Formula; Symmetry; Case; Method; Distance between the Cd-S neighbours that the load stretches most (at 20% tensile strain) [Å]
cubic cadmium sulfide CdS; F-43m; under [111] uniaxial tensile stress; r2SCAN; 3.082